First-principles data

Task: estimate the r2SCAN result for a neutral O vacancy in V$_{4}$Mg$_{2}$KSi$_{8}$O$_{24}$ in #12.
Answer: change of the net moment by a vacancy 1.6 μB

Q: What does r2SCAN+U give for a neutral O vacancy in CoAg$_{2}$GeO$_{4}$ in #7?
A: The change of the net moment by a vacancy is 0.00 μB.

Q: What does r2SCAN+rVV10 give for a neutral Cd vacancy in Cd$_{3}$I$_{5}$ in #156?
A: The change of the net moment by a vacancy is 0.00 μB.

Task: estimate the r2SCAN result for a neutral Mg vacancy in AlMg$_{10}$Si$_{8}$AsP$_{20}$ in #82.
Answer: change of the net moment by a vacancy 0.00 μB

Q: What does r2SCAN give for a neutral Cu vacancy in InMg$_{2}$CuTe$_{4}$ in #121?
A: The change of the net moment by a vacancy is 0.00 μB.

Task: estimate the r2SCAN result for a neutral N vacancy in Y3Si6N11 in P4bm.
Answer: change of the net moment by a vacancy 1 μB

Q: What does r2SCAN give for a neutral Pt vacancy in In$_{3}$Pt$_{5}$ in #65?
A: The change of the net moment by a vacancy is 0.00 μB.

Task: estimate the r2SCAN result for a neutral N vacancy in Ni10Pd5In5N3 in P4/mmm.
Answer: change of the net moment by a vacancy 0.00 μB

Q: What does r2SCAN+rVV10 give for a neutral Te vacancy in Ge$_{5}$As$_{2}$Te$_{8}$ in #164?
A: The change of the net moment by a vacancy is 0.00 μB.

Task: estimate the r2SCAN result for a neutral Ni vacancy in Ni$_{5}$Co$_{6}$Lu$_{5}$ in #166.
Answer: change of the net moment by a vacancy 0.29 μB

Task: estimate the r2SCAN result for a neutral O vacancy in Sr2CoNbO6 in Fm-3m.
Answer: change of the net moment by a vacancy 2 μB

Q: What does r2SCAN give for a neutral Ga vacancy in Ga$_{2}$Mo$_{3}$B$_{4}$ in #71?
A: The change of the net moment by a vacancy is 0.00 μB.

Task: estimate the r2SCAN result for a neutral S vacancy in Ca10As2S7 in C2/m.
Answer: change of the net moment by a vacancy 0.00 μB

Task: estimate the HSE06 result for a neutral O vacancy in NbBa$_{2}$TlO$_{6}$ in #148.
Answer: change of the net moment by a vacancy 0.00 μB

Q: What does LDA give for a neutral O vacancy in Mg2AlNbO6 in R3?
A: The change of the net moment by a vacancy is 0.00 μB.

Task: estimate the PBEsol result for a neutral N vacancy in Zr$_{2}$ScNaN$_{4}$ in #166.
Answer: change of the net moment by a vacancy 0.00 μB

Q: What does r2SCAN give for a neutral Pt vacancy in ordered Mg$_{2.4}$Zn$_{0.6}$Pt$_{2}$ in #160?
A: The change of the net moment by a vacancy is 0.00 μB.

Task: estimate the r2SCAN result for a neutral Cu vacancy in In$_{2}$HgCu$_{2}$S$_{5}$ in #8.
Answer: change of the net moment by a vacancy 0.00 μB

Q: What does r2SCAN give for a neutral Al vacancy in beta-AlPt?
A: The change of the net moment by a vacancy is 0.00 μB.

Task: estimate the r2SCAN result for a neutral Ti vacancy in ZnTiN2 in Pna21.
Answer: change of the net moment by a vacancy 0.00 μB

Q: What does r2SCAN+U give for a neutral O vacancy in TiFeSr$_{2}$O$_{6}$ in #123?
A: The change of the net moment by a vacancy is 1.92 μB.

Task: estimate the r2SCAN+rVV10 result for a neutral S vacancy in Sr$_{4}$As$_{2}$S in #122.
Answer: change of the net moment by a vacancy 0.00 μB

Q: What does r2SCAN+rVV10 give for a neutral Bi vacancy in bismuthinite (bismuth sulfide)?
A: The change of the net moment by a vacancy is 1 μB.

Task: estimate the r2SCAN result for a neutral S vacancy in CuLaS$_{2}$ in #14.
Answer: change of the net moment by a vacancy 0.00 μB

Q: What does r2SCAN give for a neutral N vacancy in MoTi$_{7}$N$_{8}$ in #215?
A: The change of the net moment by a vacancy is 0.00 μB.

Task: estimate the r2SCAN result for a neutral O vacancy in tetragonal LaVO4 in I41/amd.
Answer: change of the net moment by a vacancy 0.00 μB

Q: What does r2SCAN+rVV10 give for a neutral Zn vacancy in ordered Hg$_{0.5}$Zn$_{0.5}$Te in #122?
A: The change of the net moment by a vacancy is 0.00 μB.

Q: What does r2SCAN+rVV10 give for a neutral Mg vacancy in ZrMg$_{2}$N$_{2}$ in #164?
A: The change of the net moment by a vacancy is 0.00 μB.

Task: estimate the r2SCAN result for a neutral O vacancy in Li2BeO2 in I-42d.
Answer: change of the net moment by a vacancy 0.00 μB

Q: What does r2SCAN give for a neutral O vacancy in Al$_{5}$O$_{10}$As in #10?
A: The change of the net moment by a vacancy is 0.00 μB.

Q: What does r2SCAN give for a neutral N vacancy in Ca$_{4}$SiN$_{4}$ in #2?
A: The change of the net moment by a vacancy is 1 μB.

Q: What does r2SCAN+rVV10 give for a neutral Te vacancy in AgSr$_{2}$Li$_{2}$AsTe$_{2}$ in #194?
A: The change of the net moment by a vacancy is 0.00 μB.